First-principles data

Compound & System & Method & Remark & Change in diffusion activation energy from bulk to boundary (direction of lowest activation energy) [eV] & Difference between grain-boundary and bulk activation energies plus segregation energy (lowest-barrier direction) [eV] \\
\hline
F hopping along the Cu/TiN coincidence interface (Cu(111) ∥ TiN(111), N-terminated) & 4:3 coincidence cell, rotation angle 30°, TiN strained by -2.4% and -2.4% & RPBE & the same calculation in r2SCAN missed its lab check; an idealized interface; some host atoms leave their sites in the lowest form & -0.47 & -1.38 \\
diffusion of chlorine along the Σ3 (112)[1-10] symmetrical tilt grain boundary in body-centered cubic tungsten & - & RPBE & the same calculation in r2SCAN missed its lab check; may depend on the cell's width; metastable, as the host can rebuild around the defect & -0.60 & -1.36 \\
Ti diffusion along the Σ5(210)[001] STGB in fcc Cu & - & PBEsol & the same calculation in r2SCAN missed its lab check; may depend on the cell's width & -0.96 & -1.35 \\
diffusion of Al along the (10-12)[1-210] symmetric tilt GB in hcp Ru & - & PBEsol & the same calculation in r2SCAN missed its lab check; may depend on the cell's width & -1.26 & -1.87 \\